* Co₂PdTe₆ in #162: r²SCAN+rVV10 bulk modulus 58 GPa
* LuOs₂Al₁₀ in #63: r2SCAN meta-GGA bulk modulus 132 GPa